Calculated properties

Calculations on AlSi₂S(011̄2) surface (P3̄m1) with r2SCAN (remark: perhaps lowered by a distortion) yield a surface formation energy of 1.16 J m-2. Calculations on SnTeO4F2 (P-421m) with r²SCAN+rVV10 yield an enthalpy of formation of -1.71 eV/atom. Calculations on Ga₂GeSe₂(112̄0) surface (P3m1) with r²SCAN+rVV10 yield a surface formation energy of 0.85 J m-2. With r2SCAN, we obtain for MgGaAlSnN₄(102) surface (P4̄2₁c) a surface formation energy of 2.25 J m-2. With r²SCAN+rVV10, we obtain for SrAlSbO (P63mc) a bulk modulus B of 57 GPa. Calculations on Ba₅Bi₂O₂ (Pnma) with r²SCAN+rVV10 yield a mean atomic volume of 35.4 Å³/atom. With HSE06 with spin-orbit coupling where it matters, averaged at 300 K, over all directions, we obtain for ordered BeSe₀.₅S₀.₅ (P6₃mc) a direction-averaged hole mass from HSE06 of 0.50 m_e. With r2SCAN, we obtain for ordered Cs₂Li₂CuGaSe₂.₅S₁.₅ (P1) an enthalpy of formation of -1.20 eV/atom. Calculations on Ca2GaNbO6 (P21/c) with HSE06 yield a calculated direct band gap of 5.50 eV and a calculated band gap including spin-orbit coupling of 5.35 eV. Calculations on CuMg₂InW₄O₁₆ (C2) with HSE06 yield an enthalpy of formation of -2.09 eV/atom. Calculations on Pb₇GdTh₈Cl₄₈ (P3̄) with r²SCAN+rVV10 yield a mean atomic volume of 31.0 Å³/atom. Calculations on CsPd₂Rh₂O₈(001) surface (Cmcm) with r2SCAN yield a workfunction of 3.37 eV. With r2SCAN, we obtain for Ta₃InC₂ (P6₃/mmc) a mean atomic volume of 14.0 Å³/atom. Calculations on Cr₂IrNb₃O₁₂(100) surface (I4₁md) (on: cation) with r²SCAN+U (remark: with the H2O split) yield a ΔE_ads(H₂O) at a metal/metalloid cation site of -1.99 eV and a cation-site adsorption energy of H₂O relative to that of NH₃ of 0.63 eV. With r2SCAN, we obtain for ordered Hf₀.₈Zr₀.₂C (I4/m) an enthalpy of formation of -1.07 eV/atom. Calculations on Pa₂U₂Hf₅P₁₀ (P1̄) with r2SCAN yield a largest local moment of 2.09 μB, a μ_0M of 0.00 T, a magnitude of the spin polarization at the Fermi level of 0.00 % and an energy of the lowest non-ferromagnetic order relative to the ferromagnetic state of -5 meV per magnetic atom. Calculations on the (131) surface of Mo3Ga3Si2As (C2) with r²SCAN+rVV10 yield a surface formation energy of 2.04 J m-2. With r2SCAN, we obtain for ordered Hf₀.₂₅Zr₀.₇₅MnSi (Pm) a mean atomic volume of 16.1 Å³/atom. Calculations on Y₃Ni₈Ge₈(001) surface (I4/mmm) (ISPIN = 1) with r2SCAN yield a surface formation energy of 0.77 J m-2. Calculations on PtRuP₈F₂₄ (Amm2) with HSE06+D3 yield a calculated VBM–CBM gap of 2.64 eV. Calculations on SrO (P63/mmc) with r2SCAN yield a self-trapping energy of the hole polaron of 0.26 eV and a position of the hole polaron level relative to the valence band edge of 1.13 eV. Calculations on FeCoBe₂ (I4/mmm) with r2SCAN yield an enthalpy of formation of -0.10 eV/atom. With r²SCAN+rVV10, we obtain for the (110) surface of Cs4AuI3 (P4/mmm) (against: Si) an ionisation potential from a semi-local functional of 4.86 eV and an electron affinity at the semilocal level of 1.77 eV. Calculations on BeCN₂ (Cmc2₁) with r2SCAN yield a mean atomic volume of 7.5 Å³/atom.